DFT results

PBEsol on HSE06 geometries predicts that a Hf_Si-B_Si pair in beta-trisilicon tetranitride (charge 0, spin 1/2, about Cs symmetry, nucleus: Si with 4 N at 1.73 to 1.75 Å, 3.31 Å from the atom with the most spin, mean of 2 alike) (remark: the isotropic part lacks core polarization) has a Fermi-contact hyperfine coupling a for silicon-29 of 3.55 MHz and a ²⁹Si dipolar hyperfine coupling T (A∥ = a_iso + 2T) of -0.31 MHz.
PBEsol gives o-Hf0.5Zr0.5O2 (Pca2_1) anion-codoped with N (3.12% of the anion sites) and F (3.12% of the anion sites) (zero external stress, single Hf16Zr16O60N2F2 SQS cell, concerted ferroelectric switching via tetragonal geometry) (remark: the same calculation in r2SCAN+rVV10 missed its lab check; real films switch at far lower fields) an intrinsic coercive field from the maximum slope of the switching path, forward of 14.7 MV/cm and a backward intrinsic coercive field (maximum-slope estimate from the switching path) of 15.0 MV/cm.
r²SCAN ΔSCF gives a Si_Al-Ge_Al pair in wurtzite aluminium nitride (charge 0, atom: Si with 4 N at 1.70 to 1.80 Å, part of the defect) (remark: such values missed their lab check; the frozen core may make Si's shifts 10 to 20% too large) a Si 2p core-level shift with respect to Si_Al in the +1 charge state of -0.83 eV, an initial-state component of the Si 2p XPS chemical shift, referenced to silicon substituting for aluminum in the +1 charge state of -0.81 eV and a final-state relaxation contribution to the Si 2p BE shift (reference: Si on the Al sublattice at charge +1) of -0.02 eV.
r2SCAN gives Cl_i in luzonite Ga0.75Al0.25As (P-43m) (ordered alloy) a Q_Bader(Cl), q = +1 of -0.73 e and a Q_Bader(Cl), q = -1 of -0.88 e.
optB88-vdW on rev-vdW-DF2 geometries predicts that an ordered monolayer of the carboxylic acid C13H10O2 (R-COOH → RCOO* + ½ H2, R = biphenyl-4-yl) on bare Ag(111) substrate (remark: not checked against measurements; a small difference, which magnifies errors) has an energy change per molecule added on taking the packing density from 3.47 to 3.97 per nm² (negative if energy is released) of -1.5 eV and an energy change per molecule added on taking the packing density from 3.97 to 4.63 per nm² (negative if energy is released) of -2.3 eV.
r²SCAN-D4/SMD//B3LYP-D4 predicts that the aqueous cleavage of the Si-Si bond of Si(NH2)3-SiH3 (a cluster model of silicon-rich nitride) by F⁻ (associative attack at 1 molar etchant, with 3 more water molecules included explicitly) (remark: this method missed its lab check) has a product-complex free energy at 25 °C, referenced to the free reactants of -71.3 kJ/mol.
RPBE//rev-vdW-DF2 predicts that the splitting of surface-bound CH3CH2I into surface-bound CH3CHI and H on the ruthenium (0001) surface already carrying 1.9 ethylcyclopentadienyl ligands per square nanometer (A = 1.59 nm²) (remark: not checked against measurements) has a ΔE_rxn (species adsorbed separately) of 1.80 eV.
r²SCAN on r²SCAN+rVV10 geometries gives a C atom (bonded to H, 2 C and Pt, and to Al of the surface) of intact adsorbed Pt(MeCp)Me3 on bare (110) face of RuAl (θ = 1.00 nm⁻²) (remark: partly dissociated, with a bond stretched by over 18%; at best metastable, as a reacted form is lower) a C Bader charge (ground state) of -0.38 e, an atoms-in-molecules (AIM) charge on C with the core vacancy present and its charge counted of -1.14 e and a ΔN_Bader of the adsorbate (core-hole state minus ground state, overestimates charge transfer) of 0.78.